## InGaZnO4 (amorphous, quench rate = 270 K/ps), O atom (bonded to 3 In and 1 Ga; 2.98 Å from the defect) at an O vacancy holding two H (charge 0; as two H on metals; the missing O was bonded to 2 In, 1 Ga and 1 Zn; nearest metals Ga at 1.8 Å, In at 2.2 Å, In at 2.3 Å, Zn at 2.3 Å and In at 3.6 Å)
LAK on r2SCAN geometries results
remark: such values missed their lab check; a learned potential made the glass
electric quadrupole coupling constant C_Q of the O-17 nucleus: -1.74 MHz